Computed values

r2SCAN run on monoclinic LaBiO3 in P21/c finished: EFG tensor eigenvalue Vzz for La = -21.9 ×10²¹ V/m², asymmetry parameter of the electric field gradient at La = 0.63, magnitude of CQ(La) = 109 MHz, highest La NQR frequency = 22.4 MHz, EFG tensor eigenvalue Vzz for Bi = -46.7 ×10²¹ V/m², asymmetry parameter of the electric field gradient at Bi = 0.26
r2SCAN+rVV10 run on monoclinic Ag5In2Cl12 in C2/m finished: EFG tensor eigenvalue Vzz for In = -7.00 ×10²¹ V/m², asymmetry parameter of the electric field gradient at In = 0.23, magnitude of CQ(In) = 131 MHz, highest In NQR frequency = 21.7 MHz